| Crystal | System | Method | Remark | Result |
|---|---|---|---|---|
| Mo(NtBu)2(NMe2)2 adsorbed on Si(100)-(2×1), with one OH and one H on each dimer, and every OH on the same side of the row | coverage 0.42 per nm², intact | HSE06-D3//r²SCAN+rVV10 | not checked against measurements; at best metastable, as a reacted form is lower in r2SCAN+rVV10 | adsorbate binding energy E_b (more negative = stronger binding) -1.07 eV |
| Mo(321) with adsorbed BHBr2 | - | r²SCAN+rVV10//rev-vdW-DF2 | the same calculation in rev-vdW-DF2 missed its lab check | adsorption energy ΔE_ads (exothermic negative) -3.17 eV; ΔE_f (vs. HBr(g), BH3(g), H2(g)) -4.73 eV |
| acetic acid adsorbed on hydroxylated β-Ga2O3(010), with 5.8 terminal OH and 5.8 bridging OH per nm² | coverage 0.73 per nm², intact | ωB97M-V//r²SCAN+rVV10 | not checked against measurements | adsorbate binding energy E_b (more negative = stronger binding) -1.37 eV |
| trisilylamine adsorbed on bare NiAl(110) | coverage 1.08 per nm², intact | rev-vdW-DF2 | the same calculation in r2SCAN+rVV10 missed its lab check; at best metastable, as a reacted form is lower in r2SCAN+rVV10 | adsorbate binding energy E_b (more negative = stronger binding) -0.52 eV |
| Cr(CO)6 adsorbed on the α-cristobalite SiO2 (101) surface (4.9 single silanols nm⁻²) | coverage 0.61 per nm², intact | rev-vdW-DF2//r²SCAN+rVV10 | the same calculation in r2SCAN+rVV10 missed its lab check | adsorbate binding energy E_b (more negative = stronger binding) -0.42 eV |
| AlMe2Cl adsorbed on Co(0001), with a full layer of H in fcc hollows | coverage 1.19 per nm², intact | rev-vdW-DF2 | not checked against measurements; counts from the monomer, though the vapour can be largely dimers | adsorbate binding energy E_b (more negative = stronger binding) -0.49 eV |
| (benzene)(1,3-cyclohexadiene)ruthenium adsorbed on bare Cu(111) | coverage 1.14 per nm², intact | vdW-DF2 | the same calculation in r2SCAN+rVV10 missed its lab check | adsorbate binding energy E_b (more negative = stronger binding) -0.55 eV |
| HfCp(NMe2)3 adsorbed on β-Si3N4(0001) with 6.0 NH2 and 6.0 NH per nm² | coverage 0.67 per nm², intact | ωB97M-V//r²SCAN+rVV10 | not checked against measurements | adsorbate binding energy E_b (more negative = stronger binding) -0.86 eV |
| SiH3(NMe2) adsorbed on fluorinated monoclinic HfO2(-111), with 18.3 F per nm² | coverage 0.76 per nm², intact | HSE06-D3//r²SCAN+rVV10 | not checked against measurements; the surface is metastable, as it has a lower form; a bond of the surface opens | adsorbate binding energy E_b (more negative = stronger binding) -0.92 eV |
| N2H4 adsorbed on NH-precovered Ru(0001) with 9.8 NH per nm² | 1.02 nm² cell | RPBE//rev-vdW-DF2 | the same calculation in rev-vdW-DF2 missed its lab check on clean surfaces; the layer rearranges into a higher form than its reference, and a lower one may exist | adsorption energy ΔE_ads (exothermic negative) 0.27 eV; adsorption energy penalty vs. the clean surface (positive = weaker binding) 1.05 eV |
| AlMe2Cl adsorbed on amorphous Al2O3 with 7.2 OH per nm² | coverage 0.90 per nm², intact | r²SCAN+rVV10 | not checked against measurements; one small patch, and a learned potential made the glass; counts from the monomer, though the vapour can be largely dimers; the surface is metastable, as it has a lower form; a bond of the surface opens | adsorbate binding energy E_b (more negative = stronger binding) -2.25 eV |
| MoO2Cl2 on an otherwise clean Rh(111) surface | coverage 1.01 per nm², intact | rev-vdW-DF2 | the same calculation in r2SCAN+rVV10 missed its lab check; at best metastable, as a reacted form is lower in r2SCAN+rVV10 | adsorbate binding energy E_b (more negative = stronger binding) -1.87 eV |